With DFT-r2SCAN, we obtain for the neutral v(Nb) defect (site 1 of 4) in Nb4AsP3 (space group Pmm2) (32-atom cell, μi = μi(pure element)) a defect formation enthalpy ΔHf of 4.79 eV. Calculations on the neutral Ar(i) defect in AlSc3N4 (space group P-43m) (32-atom cell, μi = μi(pure element)) with PET-OMat-S+D3(BJ) (machine-learned potential) yield a defect formation enthalpy ΔHf of 5.22 eV. Calculations on a neutral Cu-on-Se antisite (next to 1 Cu and 3 In) in CuIn5Se8 (space group F-43m) (28-atom cell, from the pure elements) with DFT-PBEsol yield a defect formation enthalpy ΔHf of 2.89 eV. Calculations on the neutral Ni(S) defect (site 2 of 2) in NiPS3 (space group C2/m) (30-atom cell, μi = μi(pure element)) with rev-vdW-DF2 yield a defect formation enthalpy ΔHf of 1.46 eV. Calculations on the neutral v(Te) defect (next to 3 Sb) in a sheet of Bi2Sb2Se3Te3 (20-atom cell, μi = μi(pure element)) with DFT (LDA) (remark: doubtful: it includes the strain energy of another functional's geometry) yield a defect formation enthalpy ΔHf of 1.20 eV. Calculations on a neutral Rh-on-Cu antisite in CuRh2Se4 (space group I41/amd) (28-atom cell, from the pure elements) with SevenNet-0 (machine-learned potential) yield a defect formation enthalpy ΔHf of 0.19 eV. With DFT-PBEsol, we obtain for a neutral Ti-on-Ba antisite in Ba2TiMoO6 (space group P4/mmm) (30-atom cell, from the pure elements) a defect formation enthalpy ΔHf of 3.42 eV. Calculations on the neutral Cu(i) defect in SiGe (space group C2/m) (biaxial ε∥ = -1% in (11-20) ({110} in cubic indices), 36 atoms/cell, Si-rich chemical potentials) with DFT-PBEsol (remark: doubtful) yield a defect formation enthalpy ΔHf of 1.38 eV. Calculations on the neutral Ag(Cu) defect (next to 2 Ag, 4 Al and 6 Pt) in Al3Cu3AgPt5 (space group P2/m) (24-atom cell, μi = μi(pure element)) with DFT-PBEsol yield a defect formation enthalpy ΔHf of 0.55 eV. Calculations on the neutral Ga(Al) defect (site 1 of 2) in Al2GaScSe6 (space group R3) (40-atom cell, μi = μi(pure element)) with DFT-PBEsol yield a defect formation enthalpy ΔHf of 0.94 eV. With SevenNet-0+D3(BJ) (machine-learned potential), we obtain for the neutral C(i) defect in LiC (space group Immm) (32-atom supercell, C-rich conditions) a defect formation enthalpy ΔHf of 1.64 eV. With SCAN, we obtain for the neutral Mg(Ga) defect in Ga3Mg (space group P63/mmc) (24-atom supercell, Mg-rich conditions) (remark: doubtful: it includes the strain energy of another functional's geometry) a defect formation enthalpy ΔHf of -0.47 eV.